Calculations on polar orthorhombic (Pca21) ZrO2 with Er on 6.25% of the cation sites and compensating vacancies on 1.56% of the O sites (stress-free, one quasi-random Zr30Er2O63 cell, single domain, axis 1 the long one and 3 along the polarization as counted from fluorite) with PBEsol (remark: not checked against measurements) yield a piezoelectric coefficient d33 of -2.3 pm/V, a piezoelectric coefficient d31 of -1.1 pm/V, a piezoelectric coefficient d32 of -3.3 pm/V, a piezoelectric coefficient d15 of -2.4 pm/V, a piezoelectric coefficient d24 of 9.9 pm/V and a d33,f of a substrate-clamped film along the c axis of -3.85 pm/V.
Calculations on a 6-atom Cu cluster on β-Si₃N₄(10-10) with 4.5 NH₂ and 4.5 NH per nm² (lowest-lying isomer found, unreacted with the support) with rev-vdW-DF2 (remark: the same calculation in r2SCAN+rVV10 missed its lab check) yield a formation energy per atom with respect to bulk metal of 1.25 eV, an average energy per atom needed to remove all atoms of the cluster from the surface to vacuum as free atoms of 2.35 eV, an energy cost of dividing into two surface-bound clusters with 4 and 2 atoms of 1.12 eV and an energy cost of dividing into two surface-bound clusters with 3 and 3 atoms of 1.91 eV.
Calculations on [Ti(C₂H₅O₂)(OH)₃]⁰(aq) (trigonal bipyramidal, singlet, ligand bound by 1 alcohol O and 1 alcohol OH, protonated at coordinated alcohol O; ligand, in any protonation state: ethylene glycol) with B3LYP-D4/C-PCM with 12 explicit outer waters yield a mean bond length from Ti to the ligand's alcohol O of 1.879 Å, a mean bond length from Ti to the ligand's alcohol OH of 2.318 Å, an average Ti–O(hydroxide) bond length of 1.834 angstrom, a n_HB donated to outer-shell waters of 4 and a number of hydrogen bonds accepted from outer-sphere water molecules of 4.
With RPBE//rev-vdW-DF2, we obtain for Sc(CH₃NCH₂)(N(CH₃)₂)2 adsorbed at the Al₃Sc(111) facet with mixed aluminum and scandium termination (remark: the same calculation in rev-vdW-DF2 missed its lab check) a formation energy w.r.t. Sc(s) + CH₄(g) + NH₃(g) + H₂(g) of 5.65 eV.
Calculations on an In atom (bonded to 6 O at 2.10 to 2.51 Å) in melt-quenched amorphous InGaZnO₄ (quench rate 3 K/ps) (undefected host, quenched structure no. 3) with HSE06 on r²SCAN geometries (remark: such values missed their lab check, which had only other elements; a learned potential made the glass) yield a ¹¹⁵In quadrupole coupling C_Q (eQV_zz/h) of -273 MHz.
Calculations on the gas-phase DEA channel WF₅(NH₂) + e⁻ → WF₅⁻ + NH₂ with B2GP-PLYP-D3(BJ)//ωB97X-D3(BJ) (remark: not checked against measurements) yield a thermochemical onset at 0 K of 1.16 eV.
With PBEsol ΔSCF on r²SCAN+rVV10 geometries, we obtain for a surface Si atom (bonded to 3 Si, and to Mo of the adsorbate; 0.3 Å below the adsorbate-free surface's top heavy atom) beside reacted MoOCl4 (split into Cl2MoO (on Si) and 2 × Cl (on Si)) on clean Si(100)-p(2×2) with buckled dimers (adsorbed at an areal density of 0.85/nm²) (remark: its lab check passed, but had no case like this; other products may be lower) a binding energy E_b of the silicon 2p3/2 level with respect to the vacuum level of the surface without adsorbates (calibrated to one measured line) of 104.50 eV and a Si 2p3/2 relative binding energy (substrate line set to zero) of 0.16 eV.
Calculations on a pair made of a substitutional As impurity at the Si site and an O vacancy in alpha-quartz SiO₂ (P3₂21) (lowest formation energy configuration for each q) with HSEsol (remark: the supercell may bias an open shell's anisotropy; not checked against measurements) yield a rate of change of formation energy with (001) in-plane biaxial tensile strain at charge 0 of 18 meV/%, a lowest slope of formation energy vs. tensile strain among defect orientations, uniaxial stress along [100], charge 0 of 1 meV/% and a dE_f/dε for uniaxial stress ∥ [100] (ε > 0 in tension, q = 0, max. over orientations) of 15 meV/%.
With r²SCAN+rVV10 on rescaled rev-vdW-DF2 geometries, we obtain for subsurface interstitial H under the Si-terminated tetragonal MoSi2(112) surface (1.2 H atoms/nm², most stable site up to 2.15 Å deep) (remark: the same calculation in rev-vdW-DF2 missed its lab check on pure metals) a H solution energy relative to half a gas-phase H₂ molecule (negative if exothermic) of 0.72 eV and an energy relative to the H adatom of 1.36 eV.
With optB88-vdW//PBE0-D3(BJ), we obtain for the gas-phase reaction RuCl2(CO)3 → RuCl2(CO)2 + CO (remark: not checked against measurements) a reaction enthalpy at 298 K of 138.2 kJ/mol.
Calculations on an O atom (neighbours Ga at 1.85 Å (which has 4 O), Zn at 2.05 Å (5 O), In at 2.24 Å (6 O); 3.04 Å from the defect) at an O vacancy (charge +1; the missing O was bonded to 1 In and 2 Ga; nearest metals Ga at 1.7 Å, In at 2.1 Å, Ga at 2.3 Å, Ga at 3.2 Å and Ga at 3.7 Å) in amorphous indium gallium zinc oxide with an atomic ratio of In:Ga:Zn = 2:3:1 with LAK on r²SCAN geometries (remark: not checked against measurements; a learned potential made the glass; this form is never the stable one in HSE06) yield an isotropic ¹⁷O hyperfine constant a_iso of -56.5 MHz, a ¹⁷O hyperfine coupling A_xx (smallest-magnitude principal value) of -47.2 MHz, a ¹⁷O hyperfine tensor eigenvalue of second-largest magnitude of -47.7 MHz and a ¹⁷O hyperfine principal value (largest in magnitude) of -74.7 MHz.
Calculations on adsorbed cyclic CH(CH₃)CH₂CH₂CH₂CH₂ on the HfN(100) surface exposing both Hf and N with rev-vdW-DF2 (remark: the program warned about an electronic state) yield a nearest surface Hf distance from adsorbate H of 2.32 angstrom and a longest carbon-carbon bond length in the adsorbate of 1.55 angstrom.
Calculations on SiHCl on the Ni/Si-terminated NiSi(010) surface (b < a < c setting) with optB88-vdW//rev-vdW-DF2 (remark: the same calculation in rev-vdW-DF2 missed its lab check) yield a formation energy (gas-phase references: SiH₄, HCl, H₂) of -1.93 eV.
Calculations on inward N diffusion at Rh(100) (N areal density 1.7 nm⁻², from the energetically preferred site in the top 2.15 Å to that 2.15–4.3 Å below the surface) with BEEF-vdW + harmonic transition-state theory on rescaled rev-vdW-DF2 geometries and vibrations yield a log₁₀[k(200 °C)/s⁻¹] of -6.5, a log₁₀[k(300 °C)/s⁻¹] of -3.1 and a log₁₀[k(400 °C)/s⁻¹] of -0.7.
Calculations on initially bare Al(111), after adsorbing 21.8 F per nm² (0.83 nm² cell) with r²SCAN+rVV10 (remark: a rebuilt layer, which a real surface needn't reach) yield a number of broken back bonds per cell of 40.
Calculations on the aqueous species Ca(NH₂OH)(H₂O)₇²⁺ (square antiprismatic, singlet, ligand bound by 1 O on N, protonated at amine N; ligand, in any protonation state: hydroxylamine) with B3LYP-D4/C-PCM with no outer waters yield a highest harmonic vibrational frequency of 3853 1/cm.
With rev-vdW-DF2, we obtain for Al(EtCp)(CH3)2 adsorbed on Al/Ir-terminated IrAl(110) (remark: this method missed its lab check) an E_ads (negative if bound) of -3.16 eV and an E_form (ref. Al(s), CH₄(g), H₂(g)) of 5.04 eV.
With RPBE, we obtain for a Ga dangling bond with two As and one O back-bond near the Al₂O₃/cation-terminated In₀.₅Ga₀.₅As(001) interface (0.5 Å into the In0.5Ga0.5As from interface 2, the lower cation-terminated (001) face of In0.5Ga0.5As against Al2O3, total charge 0, reaction: Ga• + H2O → Ga-OH + H) (remark: one path at one site in one model; the released atom ends up bonded, not free; the products have a lower arrangement; not checked against measurements) a final-state energy, E_FS, with the bare neutral dangling bond and H₂O in the gas phase as the energy zero of 1.09 eV.
With PBE0-D3(BJ), we obtain for the gas-phase reaction Ru(acac)3 + NH3 → Ru(NH2)(acac)2 + Hacac (acac: acetylacetonato) a magnitude of the imaginary frequency at the transition state of 748 1/cm, a transition-state N-H bond length (bond being broken) of 1.539 angstrom, a transition-state Ru-O bond length (bond being broken) of 2.166 angstrom, a length of the incipient O-H bond at the first-order saddle point of 1.089 angstrom and a length of the incipient Ru-N bond at the first-order saddle point of 1.982 angstrom.
With a collision-limit estimate on ωB97M-V//PBE0-D3(BJ), we obtain for the gas-phase reaction InCl3(PMe3) → InCl3 + PMe3 (remark: not checked against measurements) a log10 of the upper limit to the high-pressure-limit rate constant (s⁻¹) at 200 °C of 2.3, a log10 of the upper limit to the high-pressure-limit rate constant (s⁻¹) at 300 °C of 5.0 and a log10 of the upper limit to the high-pressure-limit rate constant (s⁻¹) at 400 °C of 6.9.
With optB88-vdW//rev-vdW-DF2, we obtain for SiI₃N(C(CH₃)(NCH₃))(CH₃)_ad → Me-amd_ad + SiI₃_ad at the (011) surface of IrSi (Si-terminated, axis convention b < a < c) (Me-amd: N,N'-dimethylacetamidinate) (remark: the same calculation in rev-vdW-DF2 missed its lab check; a lower, chelated state may have been missed; the path may rise further; a lower path, on which other bonds change too, may exist; only an estimate, as no saddle converged; further bonds break past the saddle) a barrier height from the adsorbed reactant to the transition state of 0.61 eV.
Calculations on the gas-phase reaction Nb(OMe)5 → Nb(OMe)4 + OMe with PBE0-D3(BJ) yield a Nb-O internuclear distance to the outgoing ligand in the undissociated reactant of 1.914 angstrom, a Wiberg-Mayer bond order to the leaving group (total) of 0.88, a k_rel (relaxed force constant) of the bond undergoing dissociation of 291 N/m, a net charge on the dissociating ligand in the undissociated reactant from Bader analysis of -0.58 e and an electronic dissociation energy with fragments kept at their geometries in the reactant of 442 kJ/mol.
Calculations on a Ga atom (bonded to 4 O; 3.95 Å from the defect) at an O vacancy holding one H (charge +1; as H on metal; the missing O was bonded to 2 Ga and 2 Zn; nearest metals Ga at 1.8 Å, Zn at 2.0 Å, Ga at 2.5 Å, Zn at 2.7 Å and Zn at 2.9 Å) in amorphous gallium-zinc oxide (1:1 Ga:Zn) with r2SCAN (remark: such values missed their lab check; a learned potential made the glass) yield a C_Q (e²qQ/h) of ⁷¹Ga of 19.4 MHz and a η_Q of 0.52.
With r²SCAN+rVV10, we obtain for wurtzite Zn₀.₆₇Mg₀.₃₃O with aluminum substituted on 12.5% of cation sites and a compensating cation-vacancy concentration of 6.25% of cation sites (cell and ions relaxed to zero stress, single Zn₂₃Mg₁₆Al₆O₄₈ SQS cell) (remark: not checked against measurements) a v_L along c at constant D of 6.67 km/s.
Calculations on the gas-phase dissociative electron attachment e⁻ + In(OAc)3 → In(OAc)2 + OAc⁻ with ωB97M-V//ωB97X-D3(BJ) (remark: not checked against measurements) yield a thermochemical onset at 0 K of 1.00 eV.
With HSE06 ΔSCF on r²SCAN geometries, we obtain for an O atom (of a hydroxyl; neighbours Ga at 1.94 Å (which has 4 O), Zn at 2.19 Å (5 O), Zn at 2.31 Å (4 O); H at 0.973 Å; 0.97 Å from the defect) at interstitial H (charge +1; as a hydroxyl; nearest metals Zn at 2.4 Å, Ga at 2.5 Å, In at 2.7 Å, Zn at 2.8 Å and Ga at 3.1 Å) in amorphous indium gallium zinc oxide with an atomic ratio of In:Ga:Zn = 2:1:1 (remark: a learned potential made the glass; without the cell's charged background, about 0.2 eV higher per unit of positive charge) an O 1s BE shift vs. mean O BE of the defect-free film of 1.90 eV.
Calculations on gaseous Al(O)H⁺ (doublet, cation of: hydridooxoaluminium) with ωB97X-D3(BJ) yield a harmonic wavenumber of normal mode 1 of 4 in order of increasing frequency of 381 1/cm, a harmonic wavenumber of normal mode 2 of 4 in order of increasing frequency of 392 1/cm, a harmonic wavenumber of normal mode 3 of 4 in order of increasing frequency of 878 1/cm and a harmonic wavenumber of normal mode 4 of 4 in order of increasing frequency of 2112 1/cm.
With transition-state theory on rev-vdW-DF2//r²SCAN+rVV10, we obtain for tetrakis(dimethylamido)zirconium adsorbed on Mo(110) (clean surface) (1.12 nm² surface unit cell) (remark: this method missed its lab check on desorption; crowded by its periodic images) an Arrhenius activation energy of molecular desorption at 250 °C of 3.39 eV, a log10 of the molecular desorption rate constant in s⁻¹ at 150 °C of -16.9, a log10 of the molecular desorption rate constant in s⁻¹ at 250 °C of -9.2, a log10 of the molecular desorption rate constant in s⁻¹ at 350 °C of -4.0 and a log10 of the molecular desorption rate constant in s⁻¹ at 450 °C of -0.2.
Calculations on interstitial Co in amorphous SiOCN containing 11% H (charge state q = 0, arithmetic mean over cells) with r2SCAN (remark: the glass is a bond-switching model) yield a Bader charge of Co in the initial state of the migration of 0.23 e, a M_tot (initial state of migration) of 1 μB, a first-neighbor distance of Co at the starting point of the migration path of 1.92 angstrom and an E_strain(IS) of the amorphous host, migration of 2.14 eV.
Calculations on gas-phase ligand exchange between SiF₄ and Zn(C₂H₅)₂ to form SiF₃CH₂CH₃ and Zn(C₂H₅)F with ωB97X-D3(BJ) yield a molar activation entropy from infinitely separated reactants along the singlet reaction path at 1 bar and 298 K of -169.7 J/(mol K) and a ΔZPVE from the separated reactants to the singlet TS of 3.1 kJ/mol.
With transition-state theory on optB88-vdW//r²SCAN+rVV10, we obtain for MoCl5 adsorbed on a full inhibitor layer of pyrrole (bound by pyrrole → C4H4N* + ½ H2; 3.9 per nm²), less one molecule per cell, on TiN (100), bare (at a gas pressure of 10 Pa, in a 1.78 nm² simulation cell) (remark: not checked against measurements; with estimated vibrations) a log₁₀ of the equilibrium fractional surface coverage of the undissociated molecule at 400 °C, reactions excluded of 0.0.
Calculations on a substitutional Be impurity at the Ga site in beta-Ga₂O₃ (C2/m) (Ga_tet site, q = -1, direction-averaged, no scattering from free electrons or holes) with PBEsol (partly with r²SCAN force constants) + T-matrix and Boltzmann transport (remark: the same calculation in r2SCAN missed its lab check on dopants that give free carriers; the defect's scattering is probably a little low; the change in the bonds probably reaches beyond the atoms calculated) yield a κ_L at 300 K with 1 × 10¹⁷ defects/cm³ of 17.0 W m-1 K-1, a 300 K lattice thermal conductivity at a defect density of 1E18 cm-3 of 17.0 W m-1 K-1, a lattice thermal conductivity κ_l (300 K, 1e19 defects/cm³) of 16.8 W m-1 K-1, a κ_latt(300 K) at a defect concentration of 1×10²⁰ cm⁻³ of 15.7 W m-1 K-1 and a lattice thermal conductivity (LTC) with 1 × 10^21 defects/cm^3 at T = 300 K of 11.3 W m-1 K-1.